Simulation summary

| Crystal | Space group | Case | Functional | Remark | Effective mass of electrons [mₑ] |
|---|---|---|---|---|---|
| GeP | - | sheet, isotropic in-plane strain of -0.5% | LDA | - | 0.25 |
| ZnGeO2 | Cm | - | vdW-DF-cx | - | 1.40 |
| α′-Ga2S3 | Cc, #9 | - | PBE | - | 0.24 |
| SnGeTi2O8 | P3 | - | PBEsol+U | - | 1.70 |
| trigonal Sc2Ge2Se5 | P-3m1, #164 | - | LDA | - | 0.23 |
| chalcopyrite ZnSiAs2 | I-42d | - | r2SCAN | doubtful | 0.35 |
| rhombohedral Bi2FeAlO6 | R3, #146 | biaxially strained by -0.75% in the (0001) plane | PBE | doubtful | 4.13 |
| CsSnBrI2 perovskite | P4/mmm, #123 | biaxially strained by +1.5% in the (001) plane | PBEsol | doubtful: the gap is so narrow that the bands may be inverted | 0.05 |
| cubic BN | F-43m, #216 | 3 GPa | MS2 | - | 0.37 |
| rhombohedral ScIn2GaO6 | R3, #146 | biaxially strained by +1.5% in the (0001) plane | PBEsol | - | 0.26 |
| monoclinic GaAlO3 | P21, #4 | -0.75% uniaxial strain parallel to [100] | PBEsol | - | 0.41 |
| InSb3S6 | R3m | +4.5% shear strain between [11-20] and [1-100] | vdW-DF-C09 | - | 0.24 |
| trigonal ZrSnSSe3 | P3m1, #156 | biaxially strained by +1.2% in the (0001) plane | PBEsol | - | 0.43 |
| trigonal YAlInN3 | P3m1, #156 | - | PBEsol | - | 0.43 |
| BaPbHf2O6 | P4/mmm | - | WC | doubtful | 0.82 |
| monoclinic Ge8S3Se3Te2 | Pm, #6 | - | rev-vdW-DF2 | - | 0.26 |